Computed values

Calculations on rock-salt LaP in Fm-3m with HSE06 hybrid DFT yield a magnetization M of 0.00 Bohr magnetons per atom.
Calculations on gallium sesquitelluride in Cmcm, #63 with r²SCAN+rVV10 yield a magnetization M of 0.00 Bohr magnetons per atom.
With r2SCAN meta-GGA, we obtain for Nb$_3$Fe$_{10}$Ga$_7$ in Immm, #71 a magnetization M of 0.00 Bohr magnetons per atom.
Calculations on tristrontium dinitride in Ia$\bar{3}$, #206 with r2SCAN meta-GGA yield a magnetization M of 0.00 Bohr magnetons per atom.
With DFT (PBEsol), we obtain for SrCaFe$_3$RuSi$_4$ in P4/nmm, #129 a magnetization M of 0.00 Bohr magnetons per atom.
Calculations on BaFe$_2$GeSe$_6$ in P1, #1 with r2SCAN meta-GGA yield a magnetization M of 0.00 Bohr magnetons per atom.
With r²SCANh, we obtain for ZnVN$_2$ in Pna2$_1$, #33 a magnetization M of 0.25 Bohr magnetons per atom.
Calculations on Ca3WInAs5 in Cm with r2SCAN meta-GGA yield a magnetization M of 0.00 Bohr magnetons per atom.
Calculations on Cr$_2$SnTe$_5$ in R$\bar{3}$m, #166 with r²SCAN+rVV10 yield a magnetization M of 0.00 Bohr magnetons per atom.
With r²SCAN+rVV10, we obtain for Ba2Mn2Be2As2Te3 in I-4m2 a magnetization M of 0.00 Bohr magnetons per atom.
With r2SCAN meta-GGA, we obtain for MnAl3C3 in R3m a magnetization M of 0.00 Bohr magnetons per atom.
Calculations on Nb3Mo2C in P4132 with r2SCAN meta-GGA yield a magnetization M of 0.00 Bohr magnetons per atom.
Calculations on rhombohedral LaCuO$_3$ with HSE06 hybrid DFT yield a magnetization M of 0.00 Bohr magnetons per atom.
Calculations on Ti$_6$MnGe in P$\bar{4}$, #81 with r2SCAN meta-GGA yield a magnetization M of 0.08 Bohr magnetons per atom.
With r²SCAN+rVV10, we obtain for NbSbSe4 in P21/m a magnetization M of 0.00 Bohr magnetons per atom.
With r2SCAN meta-GGA, we obtain for YCu$_3$O$_6$ in P31m, #157 a magnetization M of 0.00 Bohr magnetons per atom.